DFT results

We ran DFT-PBEsol on LiGeTaO5 in C2/c (+2.4% uniaxial strain along [010], other dimensions held) and found that its average distance from each atom to its closest neighbor is 1.842 Å, its min. O–1NN distance is 1.760 Å and its maximum distance from O to its first-shell neighbors is 2.016 Å.

When AlGaIn2P4 in Cm, no. 8 is calculated with r²SCAN+D3(BJ)-ATM, the mean high-frequency relative permittivity is 8.966 and the mean long-wavelength refractive index is 2.994.